Simulation summary

The (110) facet of NaCl-type hafnium carbide (8.1 Å film) was studied in DFT (LDA), where its surface formation energy equals 4.1 J/m2. Experiment gives HfC (phase not stated) a mean surface energy of 1.825 J/m² (1773 K, multiphase equilibrium).

Within DFT-PBEsol, the (010) surface of delta-CsPbI3 [Pnma] (4.8 Å film) is found to have a surface formation energy of 0.1 J/m2.

Within PET-OMat-S (machine-learned potential), the (110) facet of intermetallic SrAg₂ [Imma, no. 74] (4.1 Å film) is found to have a surface formation energy of 0.6 J/m2.

The (110) surface of SrPdCdGa2 [P4/nmm] (8.8 Å film) was studied in PBE+rVV10L (remark: doubtful: it includes the strain energy of another functional's geometry), where its surface formation energy equals 1.0 J/m2.

The (111) facet of bcc chromium (9.9 Å film) was studied in RPBE (remark: doubtful: it includes the strain energy of another functional's geometry), where its surface formation energy equals 3.2 J/m2. Experimentally, Cr (bcc, Im-3m) has a mean surface energy of 2.2 J/m².

Within DFT (LDA), the (100) facet of vanadium dioxide(R) (9.1 Å film) (remark: doubtful: it includes the strain energy of another functional's geometry) is found to have a surface formation energy of 1.1 J/m2.

Within rev-vdW-DF2, the (010) surface of W2GeSi3 [Amm2] (6.9 Å film) (remark: doubtful: it includes the strain energy of another functional's geometry) is found to have a surface formation energy of 2.3 J/m2.

The (101̄0) facet of hafnium manganese germanide (HfMnGe) [P6̄2m, no. 189] (5.7 Å film) was studied in DFT (r2SCAN) (remark: doubtful: it includes the strain energy of another functional's geometry), where its surface formation energy equals 2.4 J/m2.

Within PET-MAD-S 1.6 (machine-learned potential), the (010) surface of Y2Cl3 [C2/m] (7.7 Å film) is found to have a surface formation energy of 0.6 J/m2.

The (010) facet of Ga₃Al₃As₃Bi₂Sb [Cm, no. 8] (6.4 Å film) was studied in DFT-PBE, where its surface formation energy equals 0.4 J/m2.

The (0001) facet of rhodium silicide (Rh₃Si₂) [P3̄m1, no. 164] (10.1 Å film) was studied in DFT-PBEsol, where its surface formation energy equals 1.9 J/m2.

The (110) facet of intermetallic TiAgAl₂ [P4/mmm, no. 123] (6.1 Å film) was studied in DFT-PBE (remark: doubtful: it includes the strain energy of another functional's geometry), where its surface formation energy equals 1.3 J/m2.

Within DFT (LDA), the (0001) surface of A-type Y2O3 [P-3m1] (5.8 Å film) (remark: doubtful: it includes the strain energy of another functional's geometry) is found to have a surface formation energy of 1.1 J/m2. Measurements on Y2O3 (cubic, Ia-3) find a mean surface energy of 1.66 J/m² (surface enthalpy).

Within PET-OMat-S (machine-learned potential), the (100) facet of copper diselenide [Pnnm, no. 58] (5.1 Å film) is found to have a surface formation energy of 0.4 J/m2.

The (010) facet of In₅NP₃As [Imm2, no. 44] (4.1 Å film) was studied in DFT-PBEsol, where its surface formation energy equals 0.5 J/m2.

The (001) facet of magnesium titanate [C2/m, no. 12] (11.8 Å film) was studied in DFT (LDA) (remark: doubtful: it includes the strain energy of another functional's geometry), where its surface formation energy equals 0.9 J/m2.

Within DFT-PBE, the (112̄0) facet of hexagonal indium nitride (10.7 Å film) is found to have a surface formation energy of 1.3 J/m2.

Within DFT-PBEsol, the (110) facet of α-ytterbium dihydride (7.4 Å film) is found to have a surface formation energy of 1.0 J/m2.

The (100) facet of gallium aluminum phosphide (GaAl₂P₃) [Imm2, no. 44] (7.7 Å film) was studied in BLYP+D3(BJ) (remark: doubtful: it includes the strain energy of another functional's geometry), where its surface formation energy equals 1.3 J/m2.

The (001) facet of intermetallic Ti₂Cu [I4/mmm, no. 139] (21.2 Å film) was studied in DFT-PBEsol, where its surface formation energy equals 2.8 J/m2.

Within PW91, the (100) facet of orthorhombic platinum silicide [Pnma, no. 62] (14.0 Å film) (remark: doubtful: it includes the strain energy of another functional's geometry) is found to have a surface formation energy of 1.4 J/m2.

Within DFT-PBEsol, the (110) surface of rock-salt ScN [Fm-3m] (9.5 Å film) is found to have a surface formation energy of 2.9 J/m2.

Within DFT-PBE, the (010) facet of tantalum niobium nitride (TaNb₂N₃) [Amm2, no. 38] (8.9 Å film) is found to have a surface formation energy of 2.9 J/m2.

Within DFT-PBEsol, the (100) facet of YTeF [P4/nmm, no. 129] (12.2 Å film) is found to have a surface formation energy of 0.7 J/m2.